At the PBEsol level, NaO₄Se in P-1 (lattice fixed to that of NaSO₄) shows a photon energy at which the absorption coefficient reaches 10 μm⁻¹ of 4.389 eV, a reflectance R at λ = 589 nm of 9.598 %, a refractive index at a wavelength of 589 nm of 1.898, an imaginary part of the refractive index at 589 nm of 0.000, a refractive index at a wavelength of 193 nm of 1.890 and an imaginary part of the refractive index at 193 nm of 0.556.

At the r²SCAN+D4 level, arsenic trisulfide (As₂S₃) in P2₁/m (remark: doubtful) shows a photon energy at which the absorption coefficient reaches 10 μm⁻¹ of 1.303 eV, a refractive index at a wavelength of 589 nm of 4.101 and an imaginary part of the refractive index at 589 nm of 2.483. Experimentally, As2S3 (amorphous) has a refractive index of 2.4 (at 2000 nm).